DFT results

P2TeS6 (R3) by r2SCAN+rVV10 → formation energy from the elements -0.2 eV atom⁻¹
Fe6NiPt (Cmmm) by r2SCAN → formation energy from the elements -0.1 eV atom⁻¹
Co2Ni5Cu2 (C2/m) by r2SCAN → formation energy from the elements 0.0 eV atom⁻¹
Na2(BF4)F (I41/amd) by r2SCAN → formation energy from the elements -3.1 eV atom⁻¹